First-principles data

bare NiSi(010), in the setting Pnma, whose b is the shortest axis, surface Ni atom (bonded to 4 Si, and to Cl of the adsorbate; 0.2 Å above the adsorbate-free surface's top heavy atom) beside intact adsorbed GaCl3, coverage 0.89 per nm²
functional: r2SCAN ΔSCF on r2SCAN+rVV10 geometries
remark: its lab check passed, but had no case like this; the thin slab distorts; the surface is metastable, as it has a lower form; partly dissociated, with a bond stretched by over 18%; its calibration, in a metal, may not carry over; at best metastable, as a reacted form is lower
Ni 2p3/2 binding energy (referenced to the Fermi level, calibrated to one measured line): 852.92 eV

hydroxylated α-cristobalite SiO2(101) (single silanols, 4.9 OH/nm²), band of the Si-O stretch of OH bonded to Hf and Si (one mode per cell) at the reacting site after the step Hf-O-H* + TiCl4 → Hf-O-TiCl3* + HCl (earlier: HfCl4 binds at O-H and loses Cl as HCl, then H2O replaces the grafted group's Cl with OH, releasing HCl (three times)), supercell cross-section 1.6 nm²
functional: PBEsol
remark: not checked against measurements; the product may have lower forms; less sure, as it couples to atoms that were held
IR band intensity per simulation cell (electric field along the surface normal): 0.7 km/mol

elementary step CHCCHCHCC* + O* → CCCHCHCC* + OH* on Rh(100)
functional: optB88-vdW//rev-vdW-DF2
remark: the same calculation in rev-vdW-DF2 missed its lab check
ETS − EIS, with the reactants adsorbed separately as the initial state: 1.35 eV

PbF2 (bulk) (Fm-3m), etch reaction PbF2(s) + 2 H(Me2amd)(g) → Pb(Me2amd)2(g) + 2 HF(g) (Me2amd = N,N'-dimethylacetamidinate)
functional: rev-vdW-DF2//r2SCAN+rVV10
remark: only r2SCAN+rVV10 has a lab check's verdict
total reaction energy per atom removed: 2.81 eV